## wolframite-type ScTaO4
DFT (r2SCAN) results
net spin moment: 0.0 μB per atom

## PdAs3 in Im-3
DFT (r2SCAN) results
net spin moment: 0.0 μB per atom

## K2SiN2 in I-42d
DFT (r2SCAN) results
net spin moment: 0.0 μB per atom

## Na3Mo4O12 in Im-3
DFT (r2SCAN) results
net spin moment: 0.0 μB per atom

## Pb2MgMnS2Br4 in P2_1/c
r2SCAN+U+rVV10 results
net spin moment: 0.0 μB per atom

## TaWMo2 in Fm-3m
DFT (r2SCAN) results
net spin moment: 0.0 μB per atom

## K2Ni2O3 in I2_13
r2SCAN+U results
net spin moment: 0.0 μB per atom

## ScAlN2 in Pna2_1
HSEsol results
net spin moment: 0.0 μB per atom